| crystal | case | theory | remark | a_iso(⁶⁷Zn) [MHz] | ⁶⁷Zn anisotropic hyperfine constant b (A∥ = a + 2b) [MHz] |
|---|---|---|---|---|---|
| wurtzite ZnO | lithium at the zinc position next to lithium at the zinc position (Li(Zn)–Li(Zn)), charge -1, spin 1/2, about C1 symmetry, nucleus: Zn with 4 O at 1.93 to 1.99 Å, 3.55 Å from the atom with the most spin | PBEsol on HSE06 geometries | the isotropic part lacks core polarization | -3.67 | -0.62 |